Computed values

crystal, space group, system, theory, remark, result
rutile O2Sn, -, "phosphorus incorporated on the oxygen sublattice, charge +3, P relaxed off the site, like an interstitial beside a vacancy, no free-carrier scattering, 1e20 defects/cm³, averaged over directions", PBEsol (partly with r2SCAN force constants) + T-matrix and Boltzmann transport, the same calculation in r2SCAN missed its lab check on dopants that give free carriers; the defect's scattering is probably a little low, κ_ph at room temperature for a 20 nm phonon-boundary scattering length 6.97 W m⁻¹ K⁻¹; κ_ph at room temperature for a 100 nm phonon-boundary scattering length 9.89 W m⁻¹ K⁻¹; κ_ph at room temperature for a 1000 nm phonon-boundary scattering length 13.0 W m⁻¹ K⁻¹
3C-CSi, No. 216, "platinum interstitial defect, charge +2, no free-carrier scattering, 1e20 defects/cm³", PBEsol (partly with r2SCAN force constants) + T-matrix and Boltzmann transport, "the same calculation in r2SCAN missed its lab check on dopants that give free carriers; the defect's scattering is probably a little low; may not be converged in the phonon mesh; from a small supercell, whose images affect the defect strongly", lattice thermal conductivity at room temperature with defect scattering from force-constant changes only (defect mass neglected) 216 W m⁻¹ K⁻¹
bixbyite In2O3, Ia-3, "Os on In's site, charge +2, spin 3/2, on the In site with 6 O at a mean 2.18 Å, about S6 symmetry, nucleus: In with 6 O at 2.10 to 2.33 Å, 3.37 Å from the atom with the most spin, mean of 6 alike", r2SCAN on HSE06 geometries, the isotropic part lacks core polarization, ¹¹⁵In isotropic hyperfine constant 70.2 MHz; ¹¹⁵In dipolar hyperfine coupling T (A∥ = A_iso + 2T) 2.87 MHz
Si2Ta, No. 180, "iron diffusion by exchange with a vacancy, on Ta's site, paired with a vacancy of Ta", PBEsol on r2SCAN geometries, not checked against measurements, solute–vacancy binding energy (positive = attractive) 0.23 eV
a-InGaO (In:Ga = 3:1), -, "Ga atom (bonded to 4 O; 2.90 Å from the defect) at an O vacancy (charge +2; the missing O was bonded to 4 In; nearest metals In at 2.5 Å, In at 2.6 Å, In at 2.7 Å, In at 2.8 Å and Ga at 2.9 Å)", r2SCAN, "not checked against measurements; a learned potential made the glass; without the cell's charged background, about 0.2 eV higher per unit of positive charge; with the core hole its sign may differ", "initial-state contribution to the Ga 1s binding energy shift from the average over Ga atoms in the defect-free film -0.02 eV; ΔE_B(Ga 1s, initial state) with respect to the same site in the defect-free cell -0.19 eV"
elementary step SiH3CH3* → CH3* + SiH3* over the Si termination of NiSi2(111) in the presence of preadsorbed nickel (15.6 atoms/nm²), -, 1.15 nm² cell, harmonic transition-state theory on RPBE//rev-vdW-DF2, -, "log10 of the forward rate constant in s⁻¹ at 200 °C 3.1; log10 of the forward rate constant in s⁻¹ at 300 °C 4.8; log10 of the forward rate constant in s⁻¹ at 400 °C 5.9; lg(k_rev/s⁻¹) at 300 °C, site-normalised, unit coverages 8.1; log10 of the reactive sticking coefficient at 300 °C -3.8"
"sphalerite-type ZnS(110) with one H2S for each top-layer Zn, one third of them dissociated into SH and H", -, "N atom (in C6H7N; bonded to 2 H and C, and to Zn of the surface; donating an H bond to S) of reacted aniline (bonded to the surface, from which H2S came loose), coverage 0.82 per nm²", PBEsol ΔSCF on r2SCAN+rVV10 geometries, "not checked against measurements; the surface is metastable, as it has a lower form; other products may be lower", N 1s binding energy shift relative to N bonded to 2 H and C in gas-phase aniline -0.62 eV
the gas-phase dissociation Sc(OH)(OiPr)2⁻ → Sc(OiPr)2 + OH⁻, -, -, ωB97M-V//ωB97X-D3(BJ), not checked against measurements, dissociation energy (T = 0 K) 3.90 eV
HfZrO4, Pc, "N on O's site next to a vacancy of O, polar orthorhombic phase, Hf and Zr in alternate (001) planes, charge 0, spin 1/2, on the O site with 1 Hf and 2 Zr at a mean 2.11 Å and the O site with 2 Hf and 2 Zr at a mean 2.19 Å, about C1 symmetry, nucleus: Hf with 6 O at 2.06 to 2.27 Å and 1 N at 2.15 Å, 6.39 Å from the atom with the most spin", r2SCAN on HSE06 geometries, the isotropic part lacks core polarization, Hf-177 isotropic HFCC 25.9 MHz; ¹⁷⁷Hf dipolar HFC A_dip (A∥ = A_iso + 2A_dip) 0.93 MHz
aqueous Ti–N bond scission via acid hydrolysis with H3O⁺ in a TiF3-NH2 cluster representing the oxidized surface of titanium nitride, -, "3 further explicit waters, etchant at 1 mol/L, hydrolysis", r2SCAN-D4/SMD//B3LYP-D4, "this method missed its lab check; the change with temperature is unreliable; the metal has fewer neighbors than in many solids, so may react far more easily than its film; the metal may hold too few waters; ωB97M-V's barriers on metals are below measured ones", log10 of the reaction rate per bond in 1/s from the Eyring equation at 80 °C with 1 M etchant 3.4; log10 of the reaction rate per bond in 1/s from the Eyring equation at 160 °C with 1 M etchant 5.3
a-InGaZnO (In:Ga:Zn = 2:1:2), -, "In atom (bonded to 6 O; 2.95 Å from the defect) at interstitial H (charge -1; as a hydroxyl; nearest metals Zn at 2.4 Å, Zn at 2.5 Å, In at 2.7 Å, In at 2.9 Å and In at 3.0 Å)", HSE06 on r2SCAN geometries, "such values missed their lab check, which had only other elements; a learned potential made the glass; it may ionize in a larger cell; metals trap two of the electrons, and in HSE06 such forms are almost never as stable as charge +1; includes a lasting rearrangement of the glass", ¹¹⁵In quadrupole coupling C_Q (eQV_zz/h) 236 MHz
interstitial O near the interface of amorphous SiO2 on amorphous InGaZnO4, -, "5.7 Å into the amorphous InGaZnO4 from interface 1, bonded to 1 In + 1 O + 1 Zn at charge +2, bonded to 2 Ga + 1 In + 1 Zn at charge -2, Fermi level at the VBM of amorphous InGaZnO4, against O2 molecules", HSE06, one site in one model; includes a wider rearrangement of the stack; the defect moves or rebonds away from this site; not converged with the cell's size; its depth differs with its charge; not checked against measurements, formation energy (q = -2) 5.17 eV
pristine Ru(0001), -, "band of the wag of CH2 bonded to O and Ru (one mode per cell) at the reacting site after the step OMe* → H2C=O* + H* (earlier: OMe is adsorbed alone), 1.0 nm² cell", r2SCAN+rVV10, not checked against measurements; the product may have lower forms, infrared band strength per cell for out-of-plane polarisation 0.5 km/mol
Co(acac)2(g) + NH2(g) → Co(CH3C(O)CHC(CH2)O)(acac)(g) + NH3(g), -, acac: acetylacetonate, r2SCAN-D4//ωB97X-D3(BJ), the same calculation in ωB97M-V missed its lab check on activation energies, "activation enthalpy at 298 K (from separated reactants, quintet path) 0.1 kJ/mol"
the reaction MoO2(acac)2* → MoO(acac)2* + O* on Mo(321) precovered with 1.2 acac per nm², -, "1.67 nm² cell, acac: acetylacetonate", optB88-vdW//rev-vdW-DF2, the same calculation in rev-vdW-DF2 missed its lab check on clean surfaces' barriers; the saddle has no imaginary mode on a rigid slab, activation energy from the adsorbed reactant 0.19 eV; transition-state energy referenced to the vapour-phase reactant -5.92 eV
gaseous SiH2(NHtBu), -, name: (tert-butylamido)dihydridosilicon, G0W0@ωB97X-D3(BJ)//ωB97X-D3(BJ), not checked against measurements, "ionisation energy of occupied level 19, counted from the highest, degenerate levels grouped 24.5 eV; ionisation energy of occupied level 20, counted from the highest, degenerate levels grouped 27.7 eV"